Computed values

ordered Hf0.2Zr0.8 [I4/m, no. 87] by r2SCAN meta-GGA => crystal density 7.792 g/cm³, mean distance to the closest neighbouring atom 3.180 angstrom, cell parameter a 7.155 angstrom, unit-cell edge length c 4.524 angstrom, average distance from the Hf site to its 12 nearest neighbors 3.193 angstrom
ordered Cd0.25Hg0.75S0.75Te0.25 [R3m, no. 160] by r2SCAN meta-GGA => crystal density 6.929 g/cm³, mean distance to the closest neighbouring atom 2.592 angstrom, cell parameter a 8.582 angstrom, unit-cell edge length c 10.57 angstrom, mean nearest-neighbour (NN) distance of sulfur for a coordination number of 4 2.590 angstrom
PbLaZnNbO6 [R3] by DFT (PBEsol) => crystal density 7.733 g/cm³, mean distance to the closest neighbouring atom 2.083 angstrom, cell parameter a 5.685 angstrom, unit-cell edge length c 13.82 angstrom, average distance from the Pb site to its 12 nearest neighbors 2.869 angstrom
Zn3Sc4Si [R-3m, no. 166] by r2SCAN meta-GGA => crystal density 4.625 g/cm³, mean distance to the closest neighbouring atom 2.813 angstrom, cell parameter a 4.676 angstrom, unit-cell edge length c 22.98 angstrom, average distance from the Si site to its 14 nearest neighbors 3.082 angstrom
AgSbSe2S [Cmc21, no. 36] by r2SCAN meta-GGA => crystal density 5.706 g/cm³, mean distance to the closest neighbouring atom 2.515 angstrom, cell parameter a 3.993 angstrom, b 14.13 angstrom, unit-cell edge length c 8.658 angstrom, mean nearest-neighbour (NN) separation for selenium 2.458 angstrom
TaNaK2O8 [I-42m, no. 121] by r2SCAN meta-GGA => crystal density 4.072 g/cm³, mean distance to the closest neighbouring atom 1.817 angstrom, cell parameter a 6.680 angstrom, unit-cell edge length c 7.498 angstrom, average distance from the Ta site to its 8 nearest neighbors 2.029 angstrom
Al5IrTi [P4/mmm, no. 123] by r2SCAN meta-GGA => crystal density 5.513 g/cm³, mean distance to the closest neighbouring atom 2.584 angstrom, cell parameter a 4.141 angstrom, unit-cell edge length c 6.586 angstrom, average distance from the Ir site to its 8 nearest neighbors 2.492 angstrom
LiIBr2 [P63/mmc] by r2SCAN meta-GGA => crystal density 3.866 g/cm³, mean distance to the closest neighbouring atom 2.742 angstrom, cell parameter a 4.225 angstrom, unit-cell edge length c 16.32 angstrom, average distance from the Li site to its 6 nearest neighbors 2.790 angstrom